When the V-Fe-Co compound VFe3Co4 (space group R-3m, #166) is calculated with r2SCAN, from the Fermi surface, the ⟨ħω_p⟩ is 3.41 eV.

When AlPS4 (space group P-42c, #112) is calculated with HSE06, the calculated smallest direct band-gap energy Eg,dir is 4.11 eV.

When cesium silver yttrium chloride (Cs2AgYCl6) (space group Fm-3m, #225) is calculated with HSE06, the calculated smallest direct band-gap energy Eg,dir is 5.70 eV.

We ran r2SCAN on Sc4Ta4SiC6 (space group P2/m, #10) and found that its average volume per atom is 13.8 Å^3/atom.